Calculated properties

| Compound | Symmetry | Method | Result |
|---|---|---|---|
| SrPd2Ag2Al | Cmmm | r2SCAN | E_form -0.48 eV per atom |
| AcCoNbO6 | C2 | HSE06 | theoretical smallest direct gap 3.16 eV; theoretical band-gap energy (incl. SOC) 3.04 eV |
| USbSe | P4/nmm | HSE06 | theoretical band gap E_g 0.00 eV |
| PdH2Br6 | C2/c | r2SCAN+rVV10 | H–Br nearest-neighbor distance 1.52 Å; Pd–Br nearest-neighbor distance 2.44 Å |